## interstitial H in amorphous Ga2O3, 180-atom sample no. 7
HSE06 (relaxed in HSE06) + transition-state theory with r²SCAN prefactors results
remark: a learned potential made the glass; the activation energy is too high, to judge by measurements
log10 D_0 (cm²/s), q = +1, 100–400 °C: -1.8

## H_i defect in amorphous In-Ga-Zn oxide, cation ratio In:Ga:Zn = 5:1:3, sample #1, 168 atoms
HSE06 + transition-state theory with r²SCAN prefactors results
remark: a learned potential made the glass; the activation energy is too high, to judge by measurements
log10 D_0 (cm²/s), q = +1, 100–400 °C: -1.3

## interstitial H in amorphous InGaZnO4, 168-atom sample no. 4
HSE06 (relaxed in HSE06) + transition-state theory with r²SCAN prefactors results
remark: a learned potential made the glass; the activation energy is too high, to judge by measurements
log10 D_0 (cm²/s), q = +1, 100–400 °C: -0.6

## vacant O site in amorphous In–Ga–Zn oxide (In:Ga:Zn = 3:1:2), sample #4, 168 atoms
HSE06 (relaxed in HSE06) + transition-state theory with r²SCAN prefactors results
remark: a learned potential made the glass; not checked against measurements; corrected for the glass's own relaxation
log10 D_0 (cm²/s), q = +2, 100–400 °C: -0.1

## interstitial H in amorphous In-Zn-O with an In/Zn atomic ratio of 2/1, sample #7, 168 atoms
HISS + transition-state theory with r²SCAN prefactors results
remark: a learned potential made the glass; the activation energy is too high, to judge by measurements
log10 D_0 (cm²/s), q = +1, 100–400 °C: -1.2

## interstitial H in amorphous Ga-Zn-O with an Ga/Zn atomic ratio of 1/5, sample #1, 150 atoms
HISS + transition-state theory with r²SCAN prefactors results
remark: a learned potential made the glass; the activation energy is too high, to judge by measurements
log10 D_0 (cm²/s), q = +1, 100–400 °C: -0.8

## vacant O site in amorphous In–Ga–Zn oxide (In:Ga:Zn = 3:1:1), sample #1, 168 atoms
r²SCAN + transition-state theory results
remark: a learned potential made the glass; not checked against measurements
log10 D_0 (cm²/s), q = +2, 100–400 °C: -0.9

## oxygen vacancy in amorphous indium–gallium oxide (In:Ga atomic ratio 1:2), sample #1, 180 atoms
HISS + transition-state theory with r²SCAN prefactors results
remark: a learned potential made the glass; not checked against measurements; a lower path may be missing
log10 D_0 (cm²/s), q = +2, 100–400 °C: 0.3

## interstitial H in amorphous Ga-Zn-O with an Ga/Zn atomic ratio of 1/1, sample #1, 162 atoms
HSE06 + transition-state theory with r²SCAN prefactors results
remark: a learned potential made the glass; the activation energy is too high, to judge by measurements
log10 D_0 (cm²/s), q = +1, 100–400 °C: -0.8

## H_i defect in amorphous In-Ga-Zn oxide, cation ratio In:Ga:Zn = 2:1:3, sample #6, 162 atoms
HISS + transition-state theory with r²SCAN prefactors results
remark: a learned potential made the glass; the activation energy is too high, to judge by measurements
log10 D_0 (cm²/s), q = +1, 100–400 °C: -1.2

## interstitial H in amorphous In-Ga oxide (In:Ga = 1:1), 180-atom sample no. 3
DD-PBE0 + transition-state theory with r²SCAN prefactors results
remark: a learned potential made the glass; the activation energy is too high, to judge by measurements
log10 D_0 (cm²/s), q = +1, 100–400 °C: -0.7